DFT results

wolframite-type ScNbO4 (P2/c), (110)-oriented surface, d_slab = 11.0 Å; LDA; ionization potential (IP) 7.0 eV
YScInN3 (Pmmn); PBEsol; enthalpy of formation -1.2 eV/atom
CaRhNiSi2 (I-4m2), neutral vacancy on the Si sublattice (V_Si), supercell size: 25 atoms, reference: pure elements; PBEsol; formation energy 2.8 eV
RhGaSb (F-43m), (110)-oriented surface, d_slab = 8.6 Å; r2SCAN; mean nearest-neighbour distance 2.553 Å; vertical distance between the film's topmost and bottommost nuclei 6.939 Å; shortest interatomic distance 2.453 Å
LaIrSbO (P4/nmm), (101)-oriented surface, d_slab = 7.6 Å; HSE06; density of electronic states g(E) within roughly 0.2 eV on either side of the Fermi level 0.169 states/eV per atom
CaCu4Zn4 (I4/m), (101)-oriented surface, d_slab = 7.6 Å; LDA (remark: doubtful); density of electronic states g(E) within roughly 0.2 eV on either side of the Fermi level 0.424 states/eV per atom
Co2NiCuAl4 (Amm2), neutral vacancy on the Al sublattice (V_Al) (site 1 of 2), supercell size: 32 atoms, reference: pure elements; HSE06 (remark: doubtful: it includes the strain energy of another functional's geometry); formation energy 1.6 eV
Sc2NbB6 (P6/mmm); PET-MAD-S 1.6 (machine-learned potential); bulk modulus K 182 GPa
TaMo2 (Fd-3m); BLYP (remark: doubtful: it includes the strain energy of another functional's geometry); enthalpy of formation 0.1 eV/atom
Li2PdBr6 (P-31m), ultrathin sheet, 4-layer; r²SCAN+D3(BJ); ionization potential (IP) 7.3 eV
TaBi6O12 (R-3); HSE06 (remark: doubtful: the cell's symmetry or starting geometry may have kept it from a lower structure); density of electronic states g(E) within roughly 0.4 eV on either side of the Fermi level 0.340 states/eV per atom
TiMnSb (P4/nmm), (100) surface, 4.1 Å film; PBEsol+DMFT; calculated energy band gap 0.0 eV